When the second transition state in the aqueous cleavage of the Ti-O bond of Ti(OH)2F-OTi(OH)3 (a cluster model of TiO2) by HF with H3O⁺ (3 further explicit waters, etchant at 1 mol/L, its parts already together, a path on which the metal first binds the new group; at this point: Ti-O breaks) is calculated with B3LYP-D4/C-PCM, the Ti-O distance (bond to the leaving group) is 3.030 Å and the magnitude of the imaginary frequency is 34 cm-1. We ran ωB97X-D3(BJ) on the gas-phase reaction of TiBr4 with CH3C(O)OH to form Ti(CH3C(O)O)Br3 by proton transfer and HBr elimination and found that its Ti-O distance (new bond in the first product) is 1.99 Å, its Ti-O Mayer bond order (new bond in the first product) is 1.26, its Hirshfeld charge on the Ti in the first product is 0.39 e, its H-Br distance (new bond in the second product) is 1.42 Å and its H-Br Mayer bond order (new bond in the second product) is 0.99. When the first transition state in the aqueous cleavage of the Ti-O bond of Ti(OH)3-OTi(OH)3 (a cluster model of TiO2) by HF (no further explicit waters, etchant at 1 mol/L, a path on which the metal first binds the new group; at this point: Ti-F forms and H transfer) is calculated with B3LYP-D4/C-PCM, the Ti-O distance (bond to the leaving group) is 1.863 Å, the magnitude of the imaginary frequency is 73 cm-1, the Ti-F distance (forming bond) is 2.461 Å and the angle between the forming bond and the bond to the leaving group is 82 degrees. When the first-formed intermediate in the aqueous reaction of H2SO4 with the TiO2 model cluster Ti(OH)3-OTi(OH)3 that cleaves the titanium–oxygen bond (3 further explicit waters, etchant at 1 mol/L, its parts already together, a path on which the metal first binds the new group; at this point: with the bond whole and a new group other than water on the metal) is calculated with B3LYP-D4/C-PCM, the Ti-O distance (bond to the leaving group) is 1.911 Å. We ran B3LYP-D4/C-PCM on the second intermediate formed when HF2⁻ with NH4⁺ cleaves the Ti–O bond of the TiO2 cluster model Ti(OH)3–OTi(OH)3 in water (3 further explicit waters, etchant at 1 mol/L, its parts already together, a path on which the metal first binds the new group; at this point: with the bond whole and a new group other than water on the metal) and found that its Ti-O distance (bond to the leaving group) is 1.757 Å. We ran B3LYP-D4/C-PCM on the intermediate that forms as HF cleaves the Ti–O bond of an aqueous Ti(OH)3-OTi(OH)3 cluster representing TiO2 (1 further explicit water, etchant at 1 mol/L, a path on which the metal first binds the new group; at this point: with the bond whole and a new group other than water on the metal) and found that its Ti-O distance (bond to the leaving group) is 1.912 Å, its Ti-F distance (new bond) is 1.857 Å and its angle between the new bond and the bond to the leaving group is 157 degrees. When the fifth transition state in the aqueous cleavage of the Ti-O bond of Ti(OSiH3)2(OH)-OSiH3 (a cluster model of a silicate of Ti) by H2O2 (keeping its O-O bond) (3 further explicit waters, etchant at 1 mol/L, a path on which the metal first binds the new group; at this point: Ti-O breaks) is calculated with B3LYP-D4/C-PCM, the Ti-O distance (bond to the leaving group) is 2.711 Å and the magnitude of the imaginary frequency is 52 cm-1.